harmonic transition-state theory on rev-vdW-DF2 run on cleavage of Ni(CH2CHCH2)2* into Ni(CH2CHCH2)(CH2CCH2)* + H* on a NiSi2(111) slab terminated by Si and pre-covered by 5.2 CH2CHCH2 per nm², simulation cell of 1.15 nm² in the surface plane (remark: this method missed its lab check on clean surfaces' barriers; the layer has a lower arrangement that the search missed; the surface itself rearranges; the search may have missed a lower arrangement of the layer; may be too fast, as any rise to the separated fragments isn't counted) finished: log10 of the reaction probability per collision from the gas (300 °C, if the layer doesn't block it) = -21.7
harmonic transition-state theory on r2SCAN+rVV10//rev-vdW-DF2 run on reaction MoH2Cp2* → MoH2(Cp)* + (Cp)* on Mo(321) precovered with 1.8 (Cp) per nm², simulation cell of 1.67 nm² in the surface plane (remark: the same calculation in rev-vdW-DF2 missed its lab check on clean surfaces' barriers; the barrier may be far too high, as the path may not begin at the reactant's lowest pose; any barrier to entering the layer is left out; may be too fast, as any rise to the separated fragments isn't counted) finished: log10 of the reaction probability per collision from the gas (300 °C, if the layer doesn't block it) = 0.0
harmonic transition-state theory on r2SCAN+rVV10//rev-vdW-DF2 run on the reaction Rh(EtCp)(cod)* → Rh(EtCp)* + cod* on Rh(211), cod: 1,5-cyclooctadiene (remark: the same calculation in rev-vdW-DF2 missed its lab check on barriers; the barrier may be far too high, as the path may not begin at the reactant's lowest pose; DFT didn't follow the whole path; the slab's lower magnetic state isn't used) finished: log10 of the reaction probability per collision from the gas (300 °C) = 0.0
harmonic transition-state theory on optB88-vdW//rev-vdW-DF2 run on the reaction HCOOH* → CHOH* + O* on Ir(111) precovered with 1.9 acac per nm², 1.61 nm² cell, acac: acetylacetonate (remark: the same calculation in rev-vdW-DF2 missed its lab check on clean surfaces' barriers; any barrier to entering the layer is left out) finished: log10 of the reaction probability per collision from the gas (300 °C, if the layer doesn't block it) = -6.2